Calculated properties

* orthorhombic Na2YbCdSb2 (space group Pmc21): r2SCAN+rVV10 enthalpy of formation -0.72 eV per atom